At the optB88-vdW//rev-vdW-DF2 level, the reaction CH3CCH* → CH3CC* + H* on Ru(10-15) (remark: not checked against measurements) shows a reaction energy at infinite separation of the adsorbed species of -0.56 eV. At the PBEsol + Landauer transport level, the Σ29 (423)[11-2] symmetric tilt grain boundary in L12 Al3Sc (remark: the same calculation in r2SCAN missed its lab check on pure metals' clean boundaries) shows an areal resistance of 1.94 fΩ m², a mean electron reflection probability of 52.1 % and a G/A (Landauer) of 0.2683 ×10¹⁵ S/m². At the detailed balance with unit sticking on optB88-vdW//rev-vdW-DF2 level, SiHI3 on the Si-terminated (110) surface of Mo3Si (remark: the same calculation in rev-vdW-DF2 missed its lab check on binding energies) shows a common logarithm of the desorption rate coefficient k_des in s⁻¹ at 200 °C of -6.6, a common logarithm of the desorption rate coefficient k_des in s⁻¹ at 300 °C of -2.5 and a common logarithm of the desorption rate coefficient k_des in s⁻¹ at 400 °C of 0.4. According to HSE06-D3(BJ)//r2SCAN+rVV10, the reaction O-[C5H13O2Si]* + Hf(MeCp)2Me(OMe) → O-Hf(MeCp)2(OMe)* + [C5H13O2Si]Me (Hf(MeCp)2Me(OMe) = methoxo(methyl)bis(methylcyclopentadienyl)hafnium) at a full inhibitor layer of trimethoxy(propyl)silane (bound by Si(nPr)(OMe)3 + H* → SiC5H13O2* + CH4O; 2.8 per nm²), less one molecule per cell, on a-SiO2 with an OH site density of 4.1 sites/nm² (cell footprint 1.45 nm²) (remark: not checked against measurements; a spectator ligand has slipped on or left its metal; an unconfirmed saddle; one patch of a glass that a learned potential made; the slab has a lower form) has a ΔE‡ relative to the separated reactants of 1.71 eV and an activation barrier relative to the adsorbed state of 2.61 eV. At the DD-PBE0 level, a substitutional chlorine impurity (Cl_O) in an amorphous oxide of Ga and Zn in the atomic ratio 1:1 (in place of an O atom that had two Ga neighbors at 1.83 and 1.88 Å and one Zn neighbor at 1.99 Å) (remark: a learned potential made the glass; not checked against measurements; one site in one model; includes a lasting rearrangement of the glass) shows an O-vacancy filling reaction energy vs. ½Cl2 (q_empty = 0, q_filled = +1, EF at CBM, favorable below zero) of -1.15 eV and an O-vacancy filling reaction energy vs. ½Cl2 (q_empty = +2, q_filled = +1, EF at CBM, favorable below zero) of -3.54 eV. According to r2SCAN+rVV10, Re lattice-matched in-plane to an Zr(0001) substrate (3 ML) (remark: the slab's magnetism may be an artefact) has a Φ of 4.47 eV, a minimum first-layer–substrate Zr distance of 2.79 Å, a size of the outermost atomic layer's Hirshfeld spin moment, per atom of 0.01 μ_B and an Ed − EF of the surface layer of -1.21 eV. According to HSE06 on r2SCAN geometries, an In atom (neighbours O at 2.09, 2.11, 2.12 and 2.17 Å; nearest metal In at 3.16 Å; 2.32 Å from the defect) with the most spin in its sphere at an O vacancy (charge +1; the missing O was bonded to 3 In and 1 Zn; nearest metals In at 2.2 Å, In at 2.3 Å, Zn at 2.6 Å, In at 2.6 Å and Ga at 3.3 Å) in amorphous indium gallium zinc oxide with an atomic ratio of In:Ga:Zn = 4:1:1 (remark: not checked against measurements; a learned potential made the glass; it may ionize in a larger cell; this method's Ga and In couplings were 30 to 70% too small in two measured radicals; the isotropic part lacks core polarization; this form is never the stable one in HSE06) has an isotropic hyperfine interaction with the indium-115 nucleus of 2363 MHz, a principal value of A(¹¹⁵In) with the smallest magnitude of 2317 MHz, a ¹¹⁵In HFCC (intermediate-magnitude principal component) of 2320 MHz and a strongest principal hyperfine coupling to the indium-115 nucleus of 2452 MHz. At the r2SCAN meta-GGA level, the vacancy Frank partial in ZnS (zinc(II) sulfide) in #216 (b = 1/3⟨111⟩, line direction ⟨110⟩, stacking fault on (111), lowest-energy core structure found, dislocation dipole array with core separation 19 Å) (remark: not checked against measurements) shows a smallest bond angle in the zinc-core dislocation structure of 71 deg, a maximum bond angle at the Zn core of 152 deg, a min. ΔV_Voronoi/V_bulk, Zn core of -8.2 % and a maximum Voronoi volumetric strain of an atom at the Zn core, relative to bulk of 9.4 %.